HISS gives N on O's site with added H near the interface of amorphous Al2O3 on bixbyite In2O3(001) (2.5 Å into the bixbyite In2O3 from interface 1) (remark: one site in one model; one charge is only metastable; the passivant doesn't stay bonded at the defect; includes a wider rearrangement of the stack; an unsure charge correction; its depth differs with its charge; the same calculation in HSE06 missed its lab check) a +4/+3 thermodynamic transition level with respect to the VBM of bixbyite In<sub>2</sub>O<sub>3</sub> of 3.60 eV.